Task: estimate the r2SCAN+rVV10 result for MgCdTe2 (space group Amm2) (300 K).
Answer: median speed (heat carriers along the worst direction) 0.87 km/s and median lifetime (heat carriers along the worst direction) 54 ps

Task: estimate the r2SCAN+rVV10 result for NiPS3 (space group C2/m) (600 K).
Answer: median speed (heat carriers along the worst direction) 2.0 km/s and median lifetime (heat carriers along the worst direction) 23 ps

Q: What does r2SCAN+U give for BaCr(AsO4)2 (space group C2/m) (300 K)?
A: The median speed (heat carriers along the best direction) is 2.2 km/s and the median lifetime (heat carriers along the best direction) is 1.1 ps.

Q: What does DFT-r2SCAN give for ZrS (space group P4/nmm) (600 K)?
A: The median speed (heat carriers along the worst direction) is 1.5 km/s and the median lifetime (heat carriers along the worst direction) is 0.94 ps.

Task: estimate the DFT-r2SCAN result for PbAs2O6 (space group P-31m) (at 300 K).
Answer: median speed (heat carriers along the best direction) 2.5 km/s and median lifetime (heat carriers along the best direction) 3.0 ps

Q: What does r2SCAN+rVV10 give for ZnSiP (space group Cm) (300 K)?
A: The median speed (heat carriers along the worst direction) is 1.8 km/s and the median lifetime (heat carriers along the worst direction) is 9.5 ps.

Task: estimate the DFT-r2SCAN result for InSbO4 (space group Cmmm) (at 300 K).
Answer: median speed (heat carriers along the best direction) 3.4 km/s and median lifetime (heat carriers along the best direction) 14 ps

Task: estimate the DFT-r2SCAN result for RhSbS3 (space group Pnma) (600 K).
Answer: median speed (heat carriers along the best direction) 2.0 km/s and median lifetime (heat carriers along the best direction) 4.5 ps

Q: What does DFT-r2SCAN give for ZrCuSiAs-type LaMnAsO (300 K)?
A: The median speed (heat carriers along the worst direction) is 1.9 km/s and the median lifetime (heat carriers along the worst direction) is 62 ps.

Task: estimate the DFT-r2SCAN result for YZnSbO (space group P4/nmm) (300 K).
Answer: median speed (heat carriers along the worst direction) 2.0 km/s and median lifetime (heat carriers along the worst direction) 26 ps

Q: What does r2SCAN+rVV10 give for tolbachite (CuCl2) (space group C2/m) (at 300 K)?
A: The median speed (heat carriers along the worst direction) is 1.1 km/s and the median lifetime (heat carriers along the worst direction) is 13 ps.

Task: estimate the r2SCAN+rVV10 result for Sc2Te3 (space group Immm) (300 K).
Answer: median speed (heat carriers along the best direction) 1.7 km/s and median lifetime (heat carriers along the best direction) 21 ps